First-principles data

PdSeS (space group P21/c), -0.5% uniaxial strain along [001] by rVV10 -> largest S–ligand distance in the first coordination shell 2.419 Å, ⟨ε_⊥⟩ 0.098 %